DFT results

| compound | space group | functional | polycrystalline Poisson's ratio ν (Hill average) | longitudinal wave speed cL in a polycrystal [km/s] | polycrystalline transverse sound velocity [km/s] | Debye temperature from elastic constants [K] |
|---|---|---|---|---|---|---|
| Al4ScY | No. 216 | SOGGA | 0.191 | 7.151 | 4.418 | 546.0 |
| Lu3MgN | No. 221 | GGA-PBEsol | 0.246 | 4.084 | 2.369 | 285.9 |
| NbRh7 | No. 225 | HSE | 0.256 | 6.474 | 3.709 | 510.6 |
| Y3AlN | Pm-3m | GGA-PBEsol | 0.200 | 6.265 | 3.838 | 456.6 |
| antiperovskite Mg3NSb | - | PET-OMAD-S (machine-learned potential) | 0.220 | 6.141 | 3.678 | 477.6 |
| Ba2TiPdO6 | Fm-3m | r²SCAN | 0.253 | 6.691 | 3.846 | 542.9 |
| CaGaPtY | No. 38 | GGA-PBEsol | 0.355 | 3.661 | 1.736 | 204.8 |
| InZr7 | No. 225 | GGA-PBEsol | 0.332 | 4.596 | 2.305 | 274.5 |
| Ge2MnTe4 | C2/m | GGA-PBEsol | 0.340 | 3.064 | 1.510 | 170.8 |
| La3SnO | Pm-3m | AM05 | 0.277 | 4.184 | 2.322 | 263.8 |
| Cu4MgTl | No. 216 | SG4 | 0.367 | 4.022 | 1.841 | 254.0 |
| Al2Co3RhNi2 | Fmmm | GGA-PBEsol | 0.338 | 6.012 | 2.973 | 440.1 |
| GaN2Ti7 | No. 225 | GGA-PBEsol | 0.304 | 7.329 | 3.886 | 539.7 |
| VW2S4 | C2/m | GGA-PBEsol | 0.216 | 5.262 | 3.166 | 421.6 |
| Br6CaCs2Sr | No. 225 | GGA-PBEsol | 0.301 | 2.963 | 1.582 | 156.0 |
| CsCl-type CaPd | No. 221 | GGA-PBEsol | 0.350 | 3.953 | 1.898 | 230.6 |